DFT results

r2SCAN gives an O atom (bonded to 1 In and 2 Ga; 3.15 Å from the defect) at interstitial H (charge -1; as a hydroxyl; nearest metals Zn at 2.4 Å, Zn at 2.4 Å, Zn at 2.5 Å, Zn at 2.5 Å and Ga at 2.6 Å) in InGaZnO$_4$ in a low-density amorphous state at 4.75 g/cm³ (remark: such values missed their lab check; a learned potential made the glass; it may ionize in a larger cell; metals trap two of the electrons, and in HSE06 such forms are almost never as stable as charge +1) a quadrupole coupling C_Q of ¹⁷O of 3.95 MHz and a field-gradient asymmetry η of 0.03.
HSE06 on r2SCAN geometries predicts that an In atom (bonded to 6 O at 2.06 to 2.42 Å) in amorphous InGaZnO_x (In/Ga/Zn molar ratio 4/1/1) (defect-free quenched configuration #3) (remark: such values missed their lab check, which had only other elements; a learned potential made the glass) has a quadrupole coupling C_Q of ¹¹⁵In of 336 MHz.
rev-vdW-DF2//r2SCAN+rVV10 gives the reaction NH2(surface) + 1/2 Cl2(g) → Cl(surface) + 1/2 N2(g) + H2(g) on rearranged model of NH$_2$- and NH-bearing amorphous Si$_3$N$_4$ with Cl replacing NH$_2$ at an areal density of 1.7 nm⁻² (A = 1.16 nm² per surface cell) (remark: not checked against measurements; its edge-sharing tetrahedra may be unusually reactive; one patch of a glass that a learned potential made) a mean reaction energy (from zero up to this coverage) of -0.51 eV.
PBEsol on rescaled r2SCAN geometries predicts that vacancy-trapped nitrogen in Pt (#225) (N adjacent to 4 Pt, relative to the vacancy-free host and N$_2$ gas) (remark: not checked against measurements; run without spin, though r2SCAN would give the crystal moments; a site further from the vacancy may bind it more) has a solution energy (without zero-point energy) of 2.71 eV and a solution energy (with zero-point energy from r2SCAN) of 2.76 eV.
r2SCAN gives interstitial Pt ($\mathrm{Pt_{i}}$) in wurtzite GaN (#186) (total magnetic moment 0 μB for q = +4 and 1 μB for q = +3) (remark: one charge is never the lowest (negative U); one charge would lose its carrier to a band) a mass-weighted displacement ΔQ between the charge states (+4/+3) of 2.55 amu^½ Å and a largest displacement of an atom between the charge states (+4/+3) of 0.22 Å.
r2SCAN+rVV10 gives tetragonal (P42/nmc) Hf0.5Zr0.5O2 with La on 3.12% of the cation sites, Ga on 3.12% of the cation sites and compensating vacancies on 1.56% of the O sites (stress-free, one quasi-random Hf15Zr15LaGaO63 cell) (remark: this method missed its lab check; the cell is held, and may deform if free; linear only in small fields) a mean static permittivity (at fixed strain) of 49.9, a lowest principal static permittivity (at fixed strain) of 20.9, a middle principal static permittivity (at fixed strain) of 55.4 and a highest principal static permittivity (at fixed strain) of 73.5.
PBEsol gives Pd2In (Pnma) (r2SCAN structure, axes b < a < c) a product ρλ of resistivity and mean free path (constant mean free path, along a) of 24.0 ×10⁻¹⁶ Ω m², a product ρλ of resistivity and mean free path (constant mean free path, along b) of 11.3 ×10⁻¹⁶ Ω m², a product ρλ of resistivity and mean free path (constant mean free path, along c) of 10.1 ×10⁻¹⁶ Ω m² and a product ρλ of resistivity and mean free path (constant mean free path, from the conductivity's mean over directions) of 13.1 ×10⁻¹⁶ Ω m².
r2SCAN on r2SCAN+rVV10 geometries predicts that a Cl atom (bonded to 3 Cu of the surface) of reacted ClF (split into F (on Cu) and Cl (on Cu)) on pristine copper (111) substrate (surface coverage 1.14 nm⁻²) (remark: other products may be lower) has a Bader charge of Cl (ground state) of -0.53 e, a Bader charge of Cl (with the core hole, counting its charge) of -0.02 e and an adsorbate's gain of Bader electrons with the core hole (which overstates the charge transfer) of 0.51.